Calculated properties

| formula | space group | case | method | remark | result |
|---|---|---|---|---|---|
| a-GaZnO (Ga:Zn = 1:1) | - | Zn atom (bonded to 5 O; 3.00 Å from the defect) at interstitial H (charge -1; as H on metal; nearest metals Ga at 1.6 Å, Ga at 2.5 Å, Zn at 2.7 Å, Ga at 2.8 Å and Zn at 3.0 Å) | r2SCAN meta-GGA | not checked against measurements; a learned potential made the glass; usually not the lowest form at this charge; includes a lasting rearrangement of the glass; without the cell's charged background, about 0.2 eV higher per unit of positive charge; with the core hole its sign may differ | initial-state Zn 1s binding energy relative to the average for zinc in the defect-free film -0.16 eV; Zn 1s binding energy shift without final-state effects, relative to the same atom in the absence of the defect 0.06 eV |
| IrF5 adsorbed on Ir(100) | - | - | r2SCAN+rVV10//rev-vdW-DF2 | the same calculation in rev-vdW-DF2 missed its lab check on binding energies | harmonic Gibbs free energy of adsorption at 10 Pa and 200 °C -3.29 eV; harmonic Gibbs free energy of adsorption at 10 Pa and 300 °C -2.99 eV; harmonic Gibbs free energy of adsorption at 10 Pa and 400 °C -2.70 eV |
| a free-standing (100) film of 8 cation layers cut from anatase (I41/amd) TiO2 | - | 2×1 cell, with 2 × (3 O replaced by 2 N) on each face per 72 Å² cell | PBEsol on r2SCAN+rVV10 geometries | not checked against measurements; these methods wrongly put other TiO2 phases below rutile | ΔEf with respect to the bulk rutile (P42/mnm) phase and free NH₃ and H₂O at 0 K 688.7 meV per cation; energy of the bulk counterpart above bulk rutile (P42/mnm) -63.4 meV per cation |
| ordered Hf₀.₅Zr₀.₅O₂ | Pc | Mg incorporated on the Hf sublattice neighboring N incorporated on the O sublattice (Mg(Hf)–N(O)), polar orthorhombic phase, Hf and Zr in alternate (001) planes, charge +2, spin 1/2, on the O site with 2 Hf and 1 Zr at a mean 2.11 Å, about C1 symmetry, nucleus: O with 2 Hf at 2.12 to 2.21 Å and 2 Zr at 2.13 to 2.29 Å, 2.56 Å from the atom with the most spin | DD-PBE0 on HSE06 geometries | - | ¹⁷O isotropic hyperfine coupling constant -5.56 MHz; anisotropic ¹⁷O hyperfine coupling constant b (A∥ = a + 2b) -2.87 MHz; ¹⁷O quadrupolar coupling constant CQ -1.34 MHz; N↑ − N↓ in the atom's Voronoi cell 0.016 electrons |
| sublimation Ta2(C3H9NSi)2(NMe2)6(s) → Ta2(C3H9NSi)2(NMe2)6(g) (C3H9NSi has SMILES C[Si](C)(C)[N-2]) | - | molecular crystal, sp. gr. P1̄, Z(primitive) = 6 | rev-vdW-DF2 | this method missed its lab check on differences between like compounds; this functional's sublimation energies depend on the pseudopotentials | static sublimation energy without vibrational contributions 138.5 kJ/mol; latent heat of sublimation at 298 K, estimated by subtracting 2RT from the static energy 133.6 kJ/mol; rigid-molecule static sublimation energy (in-crystal molecular geometry) 142.1 kJ/mol; ΔE_relax (isolated molecule, crystal geometry → optimized geometry) -3.6 kJ/mol |
| w-AlN | - | B incorporated on the Al sublattice neighboring Hf incorporated on the Al sublattice (B(Al)–Hf(Al)), charge state -1, C1 symmetry | HSE06 at r2SCAN's lattice | the ground state's spin is unsure | average distance between the defect B atom and 3 neighboring N atoms 1.649 Å |
| orthorhombic hafnium oxide (HfO₂) | Pca2₁ | Mg incorporated on the Hf sublattice neighboring N incorporated on the O sublattice (Mg(Hf)–N(O)), charge +2, spin 1/2, on the O site with 3 Hf at a mean 2.10 Å, about C1 symmetry, nucleus: O with 1 N at 1.34 Å, 1 Mg at 2.09 Å and 2 Hf at 2.39 to 2.83 Å, 1.34 Å from the atom with the most spin | r2SCAN on HSE06 geometries | the electron may be partly the host's own | ¹⁷O quadrupolar coupling constant CQ -12.2 MHz; N↑ − N↓ in the atom's Voronoi cell 0.196 electrons |
| gas-phase oxidative addition of NH₃ to Cu(acac) giving CuH(acac)(NH₂) | - | acac: acetylacetonate | PW6B95-D3(BJ) on a saddle from the learned potential OrbMol-v2 | not checked against measurements; DFT didn't confirm this saddle | electronic energy change from the separated reactants to the transition structure on the singlet potential energy surface 89.7 kJ/mol |